Calculated properties

CuCrO4 (space group Cmcm) | r2SCAN+U+rVV10 | shear modulus μ: 42 GPa | Young's modulus E: 108 GPa
Zn2CdMg2Se5 (space group #5) | r2SCAN+rVV10 | shear modulus μ: 20 GPa | Young's modulus E: 55 GPa
praseodymium niobate (space group #15) | r²SCAN | shear modulus μ: 41 GPa | Young's modulus E: 109 GPa
Ti2ZrO (space group #65) | r²SCAN | shear modulus μ: 97 GPa | Young's modulus E: 241 GPa
calcite-type GaBO3 (space group R-3c) | PBEsol | shear modulus μ: 108 GPa | Young's modulus E: 274 GPa
D022 TaNi3 (space group I4/mmm) | r²SCAN | shear modulus μ: 104 GPa | Young's modulus E: 274 GPa
Ga8In7MoSb16 (space group #121) | r2SCAN+rVV10 | shear modulus μ: 21 GPa | Young's modulus E: 55 GPa
A15 SnMo3 | r²SCAN | shear modulus μ: 112 GPa | Young's modulus E: 288 GPa
Ti3Ge (space group #82) | r2SCAN+rVV10 | shear modulus μ: 66 GPa | Young's modulus E: 170 GPa
Sn7Be16NbGe8As32 (space group #81) | r²SCAN | shear modulus μ: 48 GPa | Young's modulus E: 119 GPa
AlCaB4 (space group #65) | r²SCAN | shear modulus μ: 145 GPa | Young's modulus E: 336 GPa
FeBa16Ge15Si16 (space group #146) | r²SCAN | shear modulus μ: 31 GPa | Young's modulus E: 78 GPa
Ag4Ge (space group I4/m) | r²SCAN | shear modulus μ: 14 GPa | Young's modulus E: 41 GPa
ZrRuSi (space group P-62m) | r²SCAN | shear modulus μ: 108 GPa | Young's modulus E: 276 GPa
α-beryllium oxide | r²SCAN | shear modulus μ: 167 GPa | Young's modulus E: 402 GPa; vs measured: shear modulus = 162 GPa (bromellite, 298 K), Young's modulus = 300 GPa (ceramic, sintered)
GaMoO4 (space group I41md) | r2SCAN+U+rVV10 | shear modulus μ: 106 GPa | Young's modulus E: 275 GPa